DFT results

With DD-RSH-CAM, we obtain for erbium replacing titanium (Er$_\text{Ti}$) in anatase O$_{2}$Ti (remark: this charge state isn't settled) an Er off-site displacement, q = +1 of 0.00 Å.